Computed values

Compound & System & Functional & Remark & Result \\
\hline
gas-phase dissociative electron attachment e⁻ + nPrSH → CH3CH2CH2S⁻ + H & parent molecule: 1-propanethiol & PBE0-D3(BJ)//ωB97X-D3(BJ) & not checked against measurements & thermochemical threshold E$_{th}$(0 K) 1.74 eV \\
rhombohedral perovskite LAO & nearest-neighbor $\mathrm{N_{O}}$–$\mathrm{V_{La}}$ pair, charge +2, C1 symmetry, local vibrational mode: the 3rd highest of 3 found about its light atoms & RPBE at r²SCAN's lattice & its lab check passed, but had no case like this; the structure may be metastable in r2SCAN; further local modes may be missing & harmonic vibrational wavenumber 855 1/cm \\
amorphous gallium zinc oxide (1:2 Ga:Zn) with one O replaced by N & O site with d(O–Ga) = 1.92 Å and d(O–Zn) = 1.96, 1.99, 2.09 Å in the defect-free cell & DFT (r2SCAN) & a learned potential made the glass; not checked against measurements, and a related check on crystals missed; one site in one model & V_O filling energy per ½N$_2$ (charge 0 vacant, -1 occupied, ε$_F$ at the CBM, negative if energy is released) 0.18 eV; V_O filling energy per ½N$_2$ (charge +2 vacant, -1 occupied, ε$_F$ at the CBM, negative if energy is released) -0.10 eV \\
a-In-Ga-Zn-O (In:Ga:Zn = 3:1:1) containing an O_i defect & at a site where it rests at charge 0 as a peroxide ion, with O bonded to Zn at 2.00 Å, In at 2.19 Å, In at 2.21 Å, and O bonded to In at 2.33 Å, In at 2.42 Å, Zn at 2.50 Å, In at 2.55 Å & HISS & a learned potential made the glass; not checked against measurements, and a related check on crystals missed; a single hole may be bound too weakly; one site in one model & effective electron correlation energy (U) -0.21 eV \\
tetragonal perovskite BTO & $\mathrm{S_{O}}$ center, substitutional site 1b, coordination number 2 with Ti ligands, mean bond length at the site 2.05 Å & r²SCAN with HSE06 band edges & the perfect host is probably unstable at 0 K; the host's gap is unsure & (3+/2+) CTL above the VBM 0.68 eV; (3+/2+) CTL below the CBM 2.62 eV; (2+/0) CTL above the VBM 1.26 eV; (2+/0) CTL below the CBM 2.04 eV \\
monoclinic HfO$_2$($\bar{1}$11) ALD starting surface with 2.3 terminal hydroxyls and 2.3 bridging hydroxyls (OH) per nm² & reaction O-H* + Ta(NMe2)5 → O-Ta(NMe2)4* + HNMe2 (first ligand exchange), 1.31 nm² slab cell & r²SCAN+rVV10 & - & new Ta-O bond length in the product 2.06 Å \\
gas-phase reaction SiH3N(C(CH3)(NCH3))(CH3) → CH3NC(CH3)NCH2 + SiH4 & - & PBE0-D3(BJ) & not checked against measurements & enthalpy change for the reaction at 298 K 185.1 kJ/mol; reaction entropy change, ΔS$_r$, at 298 K and 1 bar 149 J/(mol K) \\
a-InGaZnO (In:Ga:Zn = 4:1:1) & O atom (bonded to 3 In; 2.56 Å from the defect) at interstitial H (charge +1; as a hydroxyl; nearest metals In at 2.6 Å, Zn at 2.6 Å, In at 2.7 Å, In at 2.8 Å and Ga at 3.2 Å) & DFT (r2SCAN) & not checked against measurements; a learned potential made the glass; without the cell's charged background, about 0.2 eV higher per unit of positive charge; with the core hole its sign may differ & initial-state chemical shift of the O 1s binding energy from its mean in the defect-free film -0.83 eV; defect-induced initial-state shift in the O 1s binding energy of the same atom 0.07 eV \\
amorphous InGaZnO$_4$ & Ga atom (bonded to 6 O; to 5 O without the defect; 2.63 Å from the defect) at interstitial H (charge -1; as a hydroxyl; nearest metals Zn at 2.5 Å, Ga at 2.6 Å, Ga at 2.6 Å, Zn at 2.7 Å and In at 3.0 Å) & LAK on r²SCAN geometries & such values missed their lab check; a learned potential made the glass; it may ionize in a larger cell; metals trap two of the electrons, and in HSE06 such forms are almost never as stable as charge +1; includes a lasting rearrangement of the glass & NQCC C_Q for Ga-71 16.7 MHz \\
amorphous In-Ga-Zn oxide (In:Ga:Zn = 3:1:2) & Ga atom (bonded to 4 O at 1.85 to 1.91 Å), defect-free, quenched sample 3 & r²SCAN with semicore states & such values missed their lab check; a learned potential made the glass; the sign means little, as η is near 1 & NQCC C_Q for Ga-71 14.0 MHz \\
RuCl3/RuAl(100) (Al-terminated) & - & RPBE//rev-vdW-DF2 & the same calculation in rev-vdW-DF2 missed its lab check; a bond is so stretched that an adsorbate may be little more than its pieces; some starts fell apart, so it may be short-lived & chemisorption or physisorption energy (negative if bound) -4.74 eV; ΔE$_f$ (vs. Ru(s), HCl(g), H$_2$(g)) -2.54 eV \\
gaseous MoH(CH3O)Cp2 & - & ωB97X-D3(BJ) & - & electric dipole magnitude 2.55 D \\